DFT results

A neutral vacancy on the S sublattice (next to 4 Hg) in trigonal Hg3Zn3S2Se4 (P3m1) (48-atom cell) was studied in GGA-PBEsol, where its calculated max. energy gap near EF equals 0.224 eV and its calculated occupied-unoccupied gap equals 0.224 eV. TaSnSSe3 (P3m1) was studied in r2SCAN+D3(BJ), where its electronic DOS in a window of about ±0.4 eV centered on the Fermi energy equals 0.315 states/eV per atom. Within r²SCAN, a (10-11)-cut slab of VSn (about 8 Å thick) is found to have an electronic DOS in a window of about ±0.2 eV centered on the Fermi energy of 0.829 states/eV per atom. SrCaAuO2Cl (P2/m) was studied in GGA-PBEsol, where its average volume per atom equals 20.0 A^3/atom.